Mo5RuAl2 (P-4m2), biaxially strained by +1.6% in the (110) plane by PBEsol -> strain normal to the (110) plane -1.217 %
BaPdF4 (I4/mcm), -2.25% biaxial strain in the (110) plane by PBE -> strain normal to the (110) plane 2.254 %
PtAu (P4/mmm), biaxially strained by +0.5% in the (110) plane by PBEsol -> strain normal to the (110) plane -0.804 %
In3GaTe4 (I422), biaxially strained by -3% in the (110) plane by r2SCAN -> strain normal to the (110) plane 1.925 %
Mn6RuPtN2 (P4/mmm), biaxially strained by -2% in the (110) plane by PBE (remark: doubtful) -> strain normal to the (110) plane 1.800 %